- Nb (No. 229), pure shear stress on the (123) plane in the [-1-11] direction: DFT-r2SCAN strain normal to the shear plane at 1.4% shear strain -0.7 %
- rutile TiO2 with 1 Y for Ti and 1 interstitial Li in 8 formula units, lowest arrangement found, stress-free, space group P1: r2SCAN+rVV10 (remark: not checked against measurements) proportion of the valence band edge derived from oxygen states 0.97, CBM Ti fraction 0.95, CBM O fraction 0.05
- silanol-terminated alpha-cristobalite SiO₂ (101) surface, 4.9 OH nm⁻², all single silanols, etch step (*O)3SiF + HF(g) + NH3(g) → (*O)2SiF2 + *OH + NH3(g) (HF breaking the Si-O back bond, with NH3 as the proton's relay), 1.63 nm^2 surface supercell: r2SCAN+rVV10 product-state length of the new Si-F bond 1.58 angstrom, product-state length of the new O-H bond 0.96 angstrom
- gas-phase reaction Cu(acac)2 → Cu(acac) + acac, acac: acetylacetonate: a collision-limit estimate on ωB97M-V//PBE0-D3(BJ) with Lindemann falloff (remark: not checked against measurements) log10 of an upper bound on the rate constant in s⁻¹ at 300 °C, in 100 Pa of N₂ -6.1
- gas-phase reaction CHCl3 → CCl3 + H: r2SCAN-D4//PBE0-D3(BJ) reaction enthalpy for bond cleavage at 298 K 364.1 kJ mol⁻¹
- an isolated pair of neutral H and Bi atoms, lowest electronic state found, relative to the separate atoms: scalar-relativistic MP2 (remark: not checked against measurements; lacks spin-orbit coupling, which matters here) interatomic potential at 1.1 Å 6.431 eV, interatomic potential at 1.2 Å 2.994 eV, interatomic potential at 1.3 Å 0.782 eV, interatomic potential at 1.4 Å -0.608 eV, interatomic potential at 1.5 Å -1.441 eV
- pristine Si(001)(2×1), band of the symmetric Si-Cl stretch of Cl bonded to Si (one mode per cell) at the reacting site after the step SiH2Cl2(g) → SiHCl2* + H* (at the two atoms of one dimer (bare Si and bare Ge)), supercell cross-section 2.4 nm²: r2SCAN+rVV10 (remark: the product may have lower forms) mean length of the bonds involved in the stretch 2.050 angstrom, Cartesian interatomic force constant along the bond 14.9 eV/Å², assigned motion's contribution to the vibrational band 73 %
- the gas-phase dissociative ionization e⁻ + HfCl(OH)3 → HfCl(OH)2 + OH⁺ + 2 e⁻: CCSD(T)//ωB97X-D3(BJ) (remark: not checked against measurements) thermodynamic threshold (T = 0 K) 18.63 eV
- the gas-phase reaction PtCl2(tmeda) → PtCl2 + tmeda, tmeda: tetramethylethylenediamine: a collision-limit estimate on ωB97M-V//PBE0-D3(BJ) (remark: not checked against measurements; spin-orbit coupling is treated only roughly) log10 of the upper limit to the high-pressure-limit rate constant (s⁻¹) at 200 °C -14.9, log10 of the upper limit to the high-pressure-limit rate constant (s⁻¹) at 300 °C -8.9, log10 of the upper limit to the high-pressure-limit rate constant (s⁻¹) at 400 °C -4.7
- Si(001)-(2×1):H surface, apart from the reacting sites, reaction SiH2Cl2(g) → SiH2Cl* + Cl* (dissociative adsorption; SiH2Cl goes to the P atom and Cl to the Si atom) at the two atoms of one dimer (bare Si and bare P), periodic surface cell, 2.36 nm²: r2SCAN+rVV10 Si–P distance for the bond formed in the reaction, in the product 2.25 angstrom, Cl–Si distance for the bond formed in the reaction, in the product 2.08 angstrom
- gas-phase ion-pair formation e⁻ + FeCpCl → FeCl⁺ + Cp⁻ + e⁻: r2SCAN-D4//ωB97X-D3(BJ) (remark: not checked against measurements) thermodynamic threshold (T = 0 K) 10.08 eV
- CCHCHCHC adsorbate on the Si termination of hexagonal MoSi₂(10-11): r2SCAN+rVV10//rev-vdW-DF2 (remark: the same calculation in rev-vdW-DF2 missed its lab check) E_f (vs. CH₄(g), H₂(g)) 6.42 eV